Calculated properties

Formula & Space group & System & Method & Remark & Result \\
\hline
Y4PdPt3 & Pmm2 & - & r2SCAN & - & optical absorption per unit volume of a small spherical particle in water between 400 and 700 nm 18 μm²/μm³; optical absorption per unit volume of a small spherical particle in water between 700 and 1350 nm 7.7 μm²/μm³ \\
KBaRu2O8 & C2/m & - & HSE06 & - & calculated electronic band gap 0.00 eV \\
Pd$_{2}$Au$_{5}$In$_{4}$ & No. 10 & - & r2SCAN & - & nearest-neighbour Pd–In distance 2.72 Å; minimum Au–Au interatomic distance 2.75 Å; nearest-neighbour Pd–Au distance 2.78 Å \\
Zr$_{4}$PN$_{3}$ & No. 194 & - & r2SCAN & - & ε$_{2}$^inter(0.5 eV) 85; ε$_{2}$^inter(0.75 eV) 78; ε$_{2}$^inter(1 eV) 60; ε$_{2}$^inter(1.25 eV) 45; ε$_{2}$^inter(1.5 eV) 30; ε$_{2}$^inter(2 eV) 18 \\
AgTiTeO$_{6}$ & No. 15 & - & r2SCAN & - & number of 5p electrons per tellurium atom in filled states 1.2; tellurium 5p band centre (filled states only, valence band top at zero) -5.84 eV; number of 2p electrons per oxygen atom in filled states 4.9; oxygen 2p band centre (filled states only, valence band top at zero) -2.97 eV \\
Cu2Au & Pnma & - & r2SCAN & - & minimum Cu–Cu interatomic distance 2.60 Å; nearest-neighbour Cu–Au distance 2.62 Å \\
Li3PmTb2Se6 & C2/m & - & r2SCAN & 4f levels left out & calculated smallest direct band-gap energy E$_{g}$,dir 2.39 eV \\
Zr$_{12}$InAl$_{3}$ & No. 123 & - & r2SCAN & - & ρλ product along the least favorable axis 18.2 ×10⁻¹⁶ Ω m² \\
CsAmI$_{3}$ & No. 63 & - & r2SCAN+rVV10 & - & density-of-states mass of conduction electrons 0.42 m₀; CB effective density of states at 300 K 6.8e+18 cm⁻³; CB1–CB2 separation within the CBM spin channel 0.05 eV; energy of the opposite-spin conduction band minimum above the CBM 0.62 eV; effective hole mass 4.8 m₀; m$_{h}$* (DOS) 5.4 m₀ \\
HfPdCu & No. 129 & - & r2SCAN & - & g(E$_{F}$) 0.32 per eV per atom \\
SnSbSe$_{4}$ & No. 10 & Sb-121 Mossbauer data & r2SCAN+rVV10 & - & Sb Mössbauer shift δ (w.r.t. InSb) -3.72 mm/s; eQV_zz(Sb) -0.70 mm/s; principal EFG component V$_{zz}$ at the Sb site 1.61 ×10²¹ V/m²; EFG asymmetry parameter η at the Sb site 0.68 \\
SrCa3Au2 & C2/m & - & r2SCAN & - & number of 5d electrons per gold atom in filled states 9.9; E$_{F}$-referenced center of mass of the occupied Au 5d partial DOS -4.74 eV \\